With DFT (PBEsol), we obtain for Co3NiS6 (R-3, #148) a volume of 14.0 Å³/atom.
Calculations on CsCdTlP2 (C2/m, #12) with r2SCAN meta-GGA yield a volume of 32.1 Å³/atom.
Calculations on HfTiZr2O8 (C2, #5) with r2SCAN+D3(BJ) yield a volume of 13.3 Å³/atom.
Calculations on Co2Ni3Pt5Cu6 (P1, #1) (P1 ordering, 59% unlike pairs) with EAM (force field) yield a volume of 12.1 Å³/atom.
Calculations on Mg2AgBr5 (Cmcm, #63) with r2SCAN meta-GGA yield a volume of 27.6 Å³/atom.
Calculations on Pb4Cd2TeSSe4 (C2) (-1.6% biaxial strain in the (100) plane) with HSE06 hybrid DFT yield a volume of 27.3 Å³/atom.
Calculations on Ru5CoNi2 (I4/mmm, #139) with r2SCAN meta-GGA yield a volume of 12.6 Å³/atom.
With HSE06 hybrid DFT, we obtain for InAlPAs (P3m1, #156) a volume of 24.2 Å³/atom.